Computed values

| Crystal | Method | Remark | Result |
|---|---|---|---|
| pseudomorphic Zr on W(100) | r2SCAN+rVV10 | this method missed its lab check on wetting; the slab's magnetism may be an artefact | incremental formation energy per atom of layer 1 vs. unstrained bulk metal (negative values indicate wetting) -1.79 eV; ΔE per atom for adding monolayer 2 from unstrained bulk metal 0.19 eV; ΔE per atom for adding monolayer 3 from unstrained bulk metal 0.05 eV; γ(1 ML/substrate) − γ(bare substrate), with μ_metal = E_bulk -2.87 J m⁻²; binding energy per atom of the first monolayer relative to free atoms (positive = bound) 7.75 eV; E_buried − E_overlayer per film atom, for the first monolayer under the top substrate layer 2.39 eV |
| pseudomorphic Ag on Hf(0001) | DFT-PBEsol | the same calculation in r2SCAN+rVV10 missed its lab check on wetting | incremental formation energy per atom of layer 1 vs. unstrained bulk metal (negative values indicate wetting) -0.42 eV; ΔE per atom for adding monolayer 2 from unstrained bulk metal 0.16 eV; ΔE per atom for adding monolayer 3 from unstrained bulk metal 0.20 eV; γ(1 ML/substrate) − γ(bare substrate), with μ_metal = E_bulk -0.78 J m⁻²; binding energy per atom of the first monolayer relative to free atoms (positive = bound) 3.51 eV; E_buried − E_overlayer per film atom, for the first monolayer under the top substrate layer 0.88 eV |
| pseudomorphic Ag/Pd(110) | rev-vdW-DF2 | the same calculation in r2SCAN+rVV10 missed its lab check on wetting | incremental formation energy per atom of layer 1 vs. unstrained bulk metal (negative values indicate wetting) -0.51 eV; ΔE per atom for adding monolayer 2 from unstrained bulk metal -0.05 eV; ΔE per atom for adding monolayer 3 from unstrained bulk metal -0.01 eV; γ(1 ML/substrate) − γ(bare substrate), with μ_metal = E_bulk -0.75 J m⁻²; binding energy per atom of the first monolayer relative to free atoms (positive = bound) 3.27 eV; E_buried − E_overlayer per film atom, for the first monolayer under the top substrate layer 0.40 eV |
| pseudomorphic W on Ta(100) | RPBE | the same calculation in r2SCAN+rVV10 missed its lab check on wetting | incremental formation energy per atom of layer 1 vs. unstrained bulk metal (negative values indicate wetting) 0.63 eV; ΔE per atom for adding monolayer 2 from unstrained bulk metal 0.12 eV; ΔE per atom for adding monolayer 3 from unstrained bulk metal 0.25 eV; γ(1 ML/substrate) − γ(bare substrate), with μ_metal = E_bulk 0.90 J m⁻²; binding energy per atom of the first monolayer relative to free atoms (positive = bound) 7.03 eV; E_buried − E_overlayer per film atom, for the first monolayer under the top substrate layer -0.69 eV |
| pseudomorphic Nb on Mo(100) | DFT-PBEsol | the same calculation in r2SCAN+rVV10 missed its lab check on wetting | incremental formation energy per atom of layer 1 vs. unstrained bulk metal (negative values indicate wetting) -0.48 eV; ΔE per atom for adding monolayer 2 from unstrained bulk metal 0.01 eV; ΔE per atom for adding monolayer 3 from unstrained bulk metal -0.08 eV; γ(1 ML/substrate) − γ(bare substrate), with μ_metal = E_bulk -0.79 J m⁻²; E_buried − E_overlayer per film atom, for the first monolayer under the top substrate layer 0.43 eV |
| pseudomorphic Au/Ag(100) | DFT-PBEsol | the same calculation in r2SCAN+rVV10 missed its lab check on wetting | incremental formation energy per atom of layer 1 vs. unstrained bulk metal (negative values indicate wetting) -0.09 eV; ΔE per atom for adding monolayer 2 from unstrained bulk metal 0.05 eV; ΔE per atom for adding monolayer 3 from unstrained bulk metal 0.02 eV; γ(1 ML/substrate) − γ(bare substrate), with μ_metal = E_bulk -0.17 J m⁻²; binding energy per atom of the first monolayer relative to free atoms (positive = bound) 3.82 eV; E_buried − E_overlayer per film atom, for the first monolayer under the top substrate layer -0.01 eV |
| pseudomorphic Co/Al(111) | r2SCAN+rVV10 | this method missed its lab check on wetting; the reference is hcp Co, though this method puts fcc lower | incremental formation energy per atom of layer 1 vs. unstrained bulk metal (negative values indicate wetting) 0.67 eV; ΔE per atom for adding monolayer 2 from unstrained bulk metal 0.18 eV; ΔE per atom for adding monolayer 3 from unstrained bulk metal 0.29 eV; γ(1 ML/substrate) − γ(bare substrate), with μ_metal = E_bulk 1.57 J m⁻² |
| pseudomorphic Au/Ir(100) | r2SCAN+rVV10 | this method missed its lab check on wetting | incremental formation energy per atom of layer 1 vs. unstrained bulk metal (negative values indicate wetting) -0.53 eV; ΔE per atom for adding monolayer 2 from unstrained bulk metal -0.01 eV; ΔE per atom for adding monolayer 3 from unstrained bulk metal 0.04 eV; γ(1 ML/substrate) − γ(bare substrate), with μ_metal = E_bulk -1.15 J m⁻²; binding energy per atom of the first monolayer relative to free atoms (positive = bound) 4.35 eV; E_buried − E_overlayer per film atom, for the first monolayer under the top substrate layer 1.64 eV |
| pseudomorphic Rh/Au(110) | RPBE | the same calculation in r2SCAN+rVV10 missed its lab check on wetting | incremental formation energy per atom of layer 1 vs. unstrained bulk metal (negative values indicate wetting) 1.17 eV; ΔE per atom for adding monolayer 2 from unstrained bulk metal 0.41 eV; γ(1 ML/substrate) − γ(bare substrate), with μ_metal = E_bulk 1.50 J m⁻²; binding energy per atom of the first monolayer relative to free atoms (positive = bound) 3.82 eV; E_buried − E_overlayer per film atom, for the first monolayer under the top substrate layer -0.39 eV |
| pseudomorphic V/Ni(100) | rev-vdW-DF2 | the same calculation in r2SCAN+rVV10 missed its lab check on wetting | incremental formation energy per atom of layer 1 vs. unstrained bulk metal (negative values indicate wetting) 0.09 eV; ΔE per atom for adding monolayer 2 from unstrained bulk metal -0.21 eV; ΔE per atom for adding monolayer 3 from unstrained bulk metal 0.17 eV; γ(1 ML/substrate) − γ(bare substrate), with μ_metal = E_bulk 0.24 J m⁻²; E_buried − E_overlayer per film atom, for the first monolayer under the top substrate layer -0.63 eV |
| pseudomorphic Re/Cu(111) | r2SCAN+rVV10 | this method missed its lab check on wetting | incremental formation energy per atom of layer 1 vs. unstrained bulk metal (negative values indicate wetting) 1.18 eV; ΔE per atom for adding monolayer 2 from unstrained bulk metal 0.75 eV; ΔE per atom for adding monolayer 3 from unstrained bulk metal 0.72 eV; γ(1 ML/substrate) − γ(bare substrate), with μ_metal = E_bulk 3.45 J m⁻²; binding energy per atom of the first monolayer relative to free atoms (positive = bound) 6.78 eV; E_buried − E_overlayer per film atom, for the first monolayer under the top substrate layer 0.02 eV |
| pseudomorphic Rh/Al(100) | r2SCAN+rVV10 | this method missed its lab check on wetting | incremental formation energy per atom of layer 1 vs. unstrained bulk metal (negative values indicate wetting) -0.56 eV; ΔE per atom for adding monolayer 2 from unstrained bulk metal 0.51 eV; ΔE per atom for adding monolayer 3 from unstrained bulk metal 0.04 eV; γ(1 ML/substrate) − γ(bare substrate), with μ_metal = E_bulk -1.13 J m⁻²; binding energy per atom of the first monolayer relative to free atoms (positive = bound) 6.35 eV; E_buried − E_overlayer per film atom, for the first monolayer under the top substrate layer -1.36 eV |
| pseudomorphic Mo/Al(100) | RPBE | the same calculation in r2SCAN+rVV10 missed its lab check on wetting | incremental formation energy per atom of layer 1 vs. unstrained bulk metal (negative values indicate wetting) 1.04 eV; ΔE per atom for adding monolayer 2 from unstrained bulk metal 0.40 eV; ΔE per atom for adding monolayer 3 from unstrained bulk metal 0.28 eV; γ(1 ML/substrate) − γ(bare substrate), with μ_metal = E_bulk 2.01 J m⁻²; binding energy per atom of the first monolayer relative to free atoms (positive = bound) 4.61 eV; E_buried − E_overlayer per film atom, for the first monolayer under the top substrate layer -0.90 eV |
| pseudomorphic Rh/V(100) | RPBE | the same calculation in r2SCAN+rVV10 missed its lab check on wetting; the slab's magnetism may be an artefact | incremental formation energy per atom of layer 1 vs. unstrained bulk metal (negative values indicate wetting) -1.24 eV; ΔE per atom for adding monolayer 2 from unstrained bulk metal 0.78 eV; ΔE per atom for adding monolayer 3 from unstrained bulk metal 0.10 eV; γ(1 ML/substrate) − γ(bare substrate), with μ_metal = E_bulk -2.17 J m⁻²; binding energy per atom of the first monolayer relative to free atoms (positive = bound) 6.22 eV; E_buried − E_overlayer per film atom, for the first monolayer under the top substrate layer 0.52 eV |
| pseudomorphic Pt on Ag(100) | r2SCAN+rVV10 | this method missed its lab check on wetting | incremental formation energy per atom of layer 1 vs. unstrained bulk metal (negative values indicate wetting) 0.64 eV; ΔE per atom for adding monolayer 2 from unstrained bulk metal 0.11 eV; ΔE per atom for adding monolayer 3 from unstrained bulk metal -0.02 eV; γ(1 ML/substrate) − γ(bare substrate), with μ_metal = E_bulk 1.22 J m⁻²; binding energy per atom of the first monolayer relative to free atoms (positive = bound) 5.47 eV; E_buried − E_overlayer per film atom, for the first monolayer under the top substrate layer -0.59 eV |
| pseudomorphic Ni overlayer on fcc Co(110) | RPBE | the same calculation in r2SCAN+rVV10 missed its lab check on wetting | incremental formation energy per atom of layer 1 vs. unstrained bulk metal (negative values indicate wetting) -0.12 eV; ΔE per atom for adding monolayer 2 from unstrained bulk metal 0.01 eV; ΔE per atom for adding monolayer 3 from unstrained bulk metal -0.01 eV; γ(1 ML/substrate) − γ(bare substrate), with μ_metal = E_bulk -0.22 J m⁻²; binding energy per atom of the first monolayer relative to free atoms (positive = bound) 4.25 eV; E_buried − E_overlayer per film atom, for the first monolayer under the top substrate layer 0.10 eV |
| pseudomorphic Al on Pt(111) | RPBE | the same calculation in r2SCAN+rVV10 missed its lab check on wetting | incremental formation energy per atom of layer 1 vs. unstrained bulk metal (negative values indicate wetting) -0.99 eV; ΔE per atom for adding monolayer 2 from unstrained bulk metal -0.18 eV; ΔE per atom for adding monolayer 3 from unstrained bulk metal 0.04 eV; γ(1 ML/substrate) − γ(bare substrate), with μ_metal = E_bulk -2.29 J m⁻²; binding energy per atom of the first monolayer relative to free atoms (positive = bound) 4.15 eV; E_buried − E_overlayer per film atom, for the first monolayer under the top substrate layer -1.20 eV |
| pseudomorphically strained Fe thin film on an adsorbate-free ZrN(100) substrate | r2SCAN+rVV10 | this method missed its lab check on wetting | incremental formation energy per atom of layer 1 vs. unstrained bulk metal (negative values indicate wetting) 1.25 eV; ΔE per atom for adding monolayer 2 from unstrained bulk metal -0.40 eV; ΔE per atom for adding monolayer 3 from unstrained bulk metal 0.28 eV; γ(1 ML/substrate) − γ(bare substrate), with μ_metal = E_bulk 1.91 J m⁻²; binding energy per atom of the first monolayer relative to free atoms (positive = bound) 3.64 eV |
| pseudomorphic Pt/Nb(110) | DFT-PBEsol | the same calculation in r2SCAN+rVV10 missed its lab check on wetting | incremental formation energy per atom of layer 1 vs. unstrained bulk metal (negative values indicate wetting) -1.02 eV; ΔE per atom for adding monolayer 2 from unstrained bulk metal 0.40 eV; ΔE per atom for adding monolayer 3 from unstrained bulk metal 0.20 eV; γ(1 ML/substrate) − γ(bare substrate), with μ_metal = E_bulk -2.17 J m⁻²; E_buried − E_overlayer per film atom, for the first monolayer under the top substrate layer 0.42 eV |
| pseudomorphic Zn/Pd(110) | r2SCAN+rVV10 | this method missed its lab check on wetting; the program warned about an electronic state; the slab's magnetism may be an artefact | incremental formation energy per atom of layer 1 vs. unstrained bulk metal (negative values indicate wetting) -1.49 eV; ΔE per atom for adding monolayer 2 from unstrained bulk metal 0.12 eV; ΔE per atom for adding monolayer 3 from unstrained bulk metal -0.25 eV; γ(1 ML/substrate) − γ(bare substrate), with μ_metal = E_bulk -2.23 J m⁻²; binding energy per atom of the first monolayer relative to free atoms (positive = bound) 3.17 eV; E_buried − E_overlayer per film atom, for the first monolayer under the top substrate layer 0.15 eV |
| pseudomorphic Rh/Pd(100) | DFT-PBEsol | the same calculation in r2SCAN+rVV10 missed its lab check on wetting | incremental formation energy per atom of layer 1 vs. unstrained bulk metal (negative values indicate wetting) 0.60 eV; ΔE per atom for adding monolayer 2 from unstrained bulk metal -0.09 eV; ΔE per atom for adding monolayer 3 from unstrained bulk metal -0.01 eV; γ(1 ML/substrate) − γ(bare substrate), with μ_metal = E_bulk 1.28 J m⁻²; binding energy per atom of the first monolayer relative to free atoms (positive = bound) 6.07 eV; E_buried − E_overlayer per film atom, for the first monolayer under the top substrate layer -0.41 eV |
| pseudomorphic Co on Cu(100) | RPBE | the same calculation in r2SCAN+rVV10 missed its lab check on wetting | incremental formation energy per atom of layer 1 vs. unstrained bulk metal (negative values indicate wetting) 0.68 eV; ΔE per atom for adding monolayer 2 from unstrained bulk metal -0.12 eV; ΔE per atom for adding monolayer 3 from unstrained bulk metal 0.08 eV; γ(1 ML/substrate) − γ(bare substrate), with μ_metal = E_bulk 1.63 J m⁻²; binding energy per atom of the first monolayer relative to free atoms (positive = bound) 3.67 eV; E_buried − E_overlayer per film atom, for the first monolayer under the top substrate layer -0.30 eV |
| pseudomorphic Cu/V(110) | RPBE | the same calculation in r2SCAN+rVV10 missed its lab check on wetting | incremental formation energy per atom of layer 1 vs. unstrained bulk metal (negative values indicate wetting) -0.31 eV; ΔE per atom for adding monolayer 2 from unstrained bulk metal -0.03 eV; ΔE per atom for adding monolayer 3 from unstrained bulk metal 0.08 eV; γ(1 ML/substrate) − γ(bare substrate), with μ_metal = E_bulk -0.77 J m⁻²; binding energy per atom of the first monolayer relative to free atoms (positive = bound) 3.35 eV; E_buried − E_overlayer per film atom, for the first monolayer under the top substrate layer 0.81 eV |
| pseudomorphically strained Ni thin film on an adsorbate-free TiN(100) substrate | r2SCAN+rVV10 | this method missed its lab check on wetting | incremental formation energy per atom of layer 1 vs. unstrained bulk metal (negative values indicate wetting) 1.17 eV; ΔE per atom for adding monolayer 2 from unstrained bulk metal -0.01 eV; ΔE per atom for adding monolayer 3 from unstrained bulk metal 0.04 eV; γ(1 ML/substrate) − γ(bare substrate), with μ_metal = E_bulk 2.10 J m⁻²; binding energy per atom of the first monolayer relative to free atoms (positive = bound) 3.68 eV |